Computed values

dissociation of adsorbed Mo(cyclo[CCHCHCHCHCH]) into Mo* and cyclo[CCHCHCHCHCH]* on Mo(111) / RPBE//rev-vdW-DF2 (remark: no saddle was found on the path) / energy of the proposed path's top above the adsorbed reactant 1.26 eV
reaction Si2Cl6(a) → SiCl2SiCl3(a) + Cl(a) on IrSi(011), Si termination, b < a < c axis convention / harmonic transition-state theory on RPBE//rev-vdW-DF2 / log10 of the backward rate constant in s⁻¹ (300 °C, per site at unit coverages) -7.6 / log10 of the reaction probability per collision from the gas (300 °C) -18.2